Computed values

formula & space group & functional & result \\
\hline
(O2)Pd2(HF)2(HF2)F8 & P-1 & r2SCAN+rVV10 & occupation n_2p per F atom 5.5; F 2p-band center vs. VBM (occupied states) -2.93 eV \\
Ca$_{2}$YZn$_{4}$Ge$_{4}$ & Immm & r2SCAN & occupation n_4d per Y atom 2.3; normalized first moment of the occupied Y 4d projected density of states about E$_{F}$ -2.28 eV; occupation n_3d per Zn atom 10; normalized first moment of the occupied Zn 3d projected density of states about E$_{F}$ -7.90 eV; occupation n_4s per Ge atom 1.6; normalized first moment of the occupied Ge 4s projected density of states about E$_{F}$ -9.14 eV \\
Ca$_{3}$La$_{2}$Sb$_{3}$O$_{14}$ & C2/m & r2SCAN & occupation n_5p per Sb atom 1.1; normalized first moment of the occupied Sb 5p projected density of states about E$_{F}$ -4.21 eV; occupation n_2p per O atom 5.0; normalized first moment of the occupied O 2p projected density of states about E$_{F}$ -1.73 eV \\
LaInWO$_{6}$ & P$\bar{3}$1c & r2SCAN & occupation n_5d per La atom 1.0; La 5d-band center vs. VBM (occupied states) -2.53 eV; occupation n_4f per La atom 0.2; La 4f-band center vs. VBM (occupied states) -1.45 eV; occupation n_5s per In atom 0.5; In 5s-band center vs. VBM (occupied states) -4.59 eV \\
C$_{11}$H$_{15}$CuN$_{3}$O$_{5}$ & P$\bar{1}$ & r2SCAN+rVV10 & occupation n_2p per C atom 2.6; C 2p-band center vs. VBM (occupied states) -5.40 eV; occupation n_2p per O atom 4.8; O 2p-band center vs. VBM (occupied states) -4.23 eV \\
C$_{13}$H$_{16}$N$_{4}$O$_{5}$ & Cc & r2SCAN+rVV10 & occupation n_2p per N atom 3.2; N 2p-band center vs. VBM (occupied states) -5.67 eV \\
K$_{8}$Na$_{3}$Tl$_{13}$ & R$\bar{3}$m & r2SCAN & occupation n_3p per K atom 6.0; normalized first moment of the occupied K 3p projected density of states about E$_{F}$ -15.63 eV; occupation n_6s per Tl atom 1.6; normalized first moment of the occupied Tl 6s projected density of states about E$_{F}$ -5.68 eV; occupation n_6p per Tl atom 2.0; normalized first moment of the occupied Tl 6p projected density of states about E$_{F}$ -1.64 eV \\
RbK2PtO4 & I-4m2 & r2SCAN & occupation n_2p per O atom 4.9; O 2p-band center vs. VBM (occupied states) -2.32 eV \\
Sc$_{6}$Fe$_{2}$Ga & Immm & r2SCAN & occupation n_3d per Sc atom 1.8; normalized first moment of the occupied Sc 3d projected density of states about E$_{F}$ -1.35 eV; occupation n_3d per Fe atom 6.9; normalized first moment of the occupied Fe 3d projected density of states about E$_{F}$ -2.31 eV; occupation n_4s per Ga atom 1.3; normalized first moment of the occupied Ga 4s projected density of states about E$_{F}$ -6.34 eV \\
Ti$_{4}$V$_{2}$In$_{3}$N$_{3}$ & C2/c & r2SCAN & occupation n_3d per Ti atom 2.7; normalized first moment of the occupied Ti 3d projected density of states about E$_{F}$ -2.64 eV; occupation n_3d per V atom 3.8; normalized first moment of the occupied V 3d projected density of states about E$_{F}$ -2.16 eV; occupation n_5s per In atom 1.1; normalized first moment of the occupied In 5s projected density of states about E$_{F}$ -6.10 eV \\
Pd$_{5}$Ag$_{2}$Sb & I4/mmm & r2SCAN & occupation n_4d per Pd atom 9.4; normalized first moment of the occupied Pd 4d projected density of states about E$_{F}$ -2.72 eV; occupation n_4d per Ag atom 9.8; normalized first moment of the occupied Ag 4d projected density of states about E$_{F}$ -4.45 eV; occupation n_5s per Sb atom 1.6; normalized first moment of the occupied Sb 5s projected density of states about E$_{F}$ -10.21 eV \\
Cs2RbHgCl5 & Cmc21 & r2SCAN+rVV10 & occupation n_3p per Cl atom 5.7; Cl 3p-band center vs. VBM (occupied states) -1.07 eV \\
Fe$_{2}$Co$_{3}$ & C2/m & r2SCAN & occupation n_3d per Fe atom 6.7; normalized first moment of the occupied Fe 3d projected density of states about E$_{F}$ -3.03 eV; occupation n_3d per Co atom 7.7; normalized first moment of the occupied Co 3d projected density of states about E$_{F}$ -3.12 eV \\
ordered KBr$_{0.2}$Cl$_{0.8}$ & R$\bar{3}$m & r2SCAN+rVV10 & occupation n_3p per K atom 6.0; K 3p-band center vs. VBM (occupied states) -11.37 eV; occupation n_4p per Br atom 5.8; Br 4p-band center vs. VBM (occupied states) -0.45 eV; occupation n_3p per Cl atom 5.8; Cl 3p-band center vs. VBM (occupied states) -1.00 eV \\
La$_{8}$ScMg$_{2}$ & C2/m & r2SCAN & occupation n_5d per La atom 2.5; normalized first moment of the occupied La 5d projected density of states about E$_{F}$ -0.89 eV; occupation n_4f per La atom 0.1; normalized first moment of the occupied La 4f projected density of states about E$_{F}$ -0.55 eV; occupation n_3d per Sc atom 1.5; normalized first moment of the occupied Sc 3d projected density of states about E$_{F}$ -0.68 eV \\
MgCoB4 & Pbam & r2SCAN & occupation n_3d per Co atom 7.7; normalized first moment of the occupied Co 3d projected density of states about E$_{F}$ -2.71 eV; occupation n_2p per B atom 2.8; normalized first moment of the occupied B 2p projected density of states about E$_{F}$ -5.10 eV \\
Cs$_{3}$Te$_{22}$ & I4/m & r2SCAN+rVV10 & occupation n_5p per Cs atom 6.0; normalized first moment of the occupied Cs 5p projected density of states about E$_{F}$ -8.45 eV; occupation n_5s per Te atom 1.9; normalized first moment of the occupied Te 5s projected density of states about E$_{F}$ -10.96 eV; occupation n_5p per Te atom 4.1; normalized first moment of the occupied Te 5p projected density of states about E$_{F}$ -2.53 eV \\
MoAl$_{5}$ & P6$_{3}$22 & r2SCAN & occupation n_4d per Mo atom 5.8; normalized first moment of the occupied Mo 4d projected density of states about E$_{F}$ -2.17 eV; occupation n_3p per Al atom 2.1; normalized first moment of the occupied Al 3p projected density of states about E$_{F}$ -4.34 eV \\
SrMgAu$_{2}$Zn$_{2}$ & P$\bar{3}$m1 & r2SCAN & occupation n_5d per Au atom 9.8; normalized first moment of the occupied Au 5d projected density of states about E$_{F}$ -4.91 eV; occupation n_3d per Zn atom 10; normalized first moment of the occupied Zn 3d projected density of states about E$_{F}$ -7.54 eV \\
C5H16N2O10Te2V2 & P-1 & r2SCAN+U+rVV10 & occupation n_2p per C atom 3.1; C 2p-band center vs. VBM (occupied states) -4.16 eV; occupation n_2p per O atom 4.9; O 2p-band center vs. VBM (occupied states) -2.29 eV; occupation n_5s per Te atom 1.4; Te 5s-band center vs. VBM (occupied states) -7.96 eV \\
K$_{2}$BiF$_{5}$ & Pnma & r2SCAN & occupation n_2p per F atom 5.7; F 2p-band center vs. VBM (occupied states) -2.38 eV \\
Hf2Pd2Cu2InAl & P-4m2 & r2SCAN & occupation n_5d per Hf atom 3.1; normalized first moment of the occupied Hf 5d projected density of states about E$_{F}$ -2.68 eV; occupation n_4d per Pd atom 9.2; normalized first moment of the occupied Pd 4d projected density of states about E$_{F}$ -3.89 eV; occupation n_3d per Cu atom 9.7; normalized first moment of the occupied Cu 3d projected density of states about E$_{F}$ -3.41 eV \\
SrCuMg30O32 & P4/mmm & r2SCAN+U & occupation n_3d per Cu atom 9.2; Cu 3d-band center vs. VBM (occupied states) -3.57 eV; occupation n_2p per O atom 5.5; O 2p-band center vs. VBM (occupied states) -2.56 eV \\
CuBC$_{4}$N$_{4}$ & P$\bar{4}$3m & r2SCAN & occupation n_2p per N atom 3.6; N 2p-band center vs. VBM (occupied states) -4.82 eV \\
Mn3S4 & P-1 & r2SCAN & occupation n_3d per Mn atom 5.3; normalized first moment of the occupied Mn 3d projected density of states about E$_{F}$ -3.51 eV; occupation n_3p per S atom 4.8; normalized first moment of the occupied S 3p projected density of states about E$_{F}$ -3.65 eV \\
Rb$_{2}$Cu$_{2}$MnCl$_{6}$ & C2/m & r2SCAN+U+rVV10 & occupation n_3p per Cl atom 5.7; Cl 3p-band center vs. VBM (occupied states) -3.70 eV \\
La$_{3}$Cd$_{2}$Sb$_{3}$O$_{14}$ & R$\bar{3}$m & r2SCAN & occupation n_5s per Sb atom 0.7; Sb 5s-band center vs. VBM (occupied states) -7.88 eV; occupation n_5p per Sb atom 1.1; Sb 5p-band center vs. VBM (occupied states) -4.48 eV; occupation n_2p per O atom 5.0; O 2p-band center vs. VBM (occupied states) -2.06 eV \\
Pd$_{9}$Ga$_{2}$Te & P4/mmm & r2SCAN & occupation n_4d per Pd atom 9.3; normalized first moment of the occupied Pd 4d projected density of states about E$_{F}$ -2.71 eV; occupation n_4s per Ga atom 1.2; normalized first moment of the occupied Ga 4s projected density of states about E$_{F}$ -6.38 eV; occupation n_4p per Ga atom 1.9; normalized first moment of the occupied Ga 4p projected density of states about E$_{F}$ -3.81 eV \\
TaGaAl & Cmcm & r2SCAN & occupation n_3p per Al atom 2.1; normalized first moment of the occupied Al 3p projected density of states about E$_{F}$ -3.70 eV \\
BaNi$_{2}$Ge & R$\bar{3}$m & r2SCAN & occupation n_5p per Ba atom 6.0; normalized first moment of the occupied Ba 5p projected density of states about E$_{F}$ -13.95 eV; occupation n_3d per Ni atom 9.0; normalized first moment of the occupied Ni 3d projected density of states about E$_{F}$ -1.83 eV; occupation n_4s per Ge atom 1.5; normalized first moment of the occupied Ge 4s projected density of states about E$_{F}$ -9.30 eV \\
LaNiC & P42/mmc & r2SCAN & occupation n_5d per La atom 2.1; occupation n_4f per La atom 0.2; normalized first moment of the occupied La 4f projected density of states about E$_{F}$ -2.17 eV; occupation n_3d per Ni atom 8.7; normalized first moment of the occupied Ni 3d projected density of states about E$_{F}$ -2.29 eV; occupation n_2p per C atom 3.3 \\
C13H14FNO2S2Si & P-1 & r2SCAN+rVV10 & occupation n_2p per C atom 3.0; C 2p-band center vs. VBM (occupied states) -3.90 eV; occupation n_2p per O atom 4.8; O 2p-band center vs. VBM (occupied states) -3.60 eV; occupation n_3p per S atom 2.7; S 3p-band center vs. VBM (occupied states) -4.53 eV \\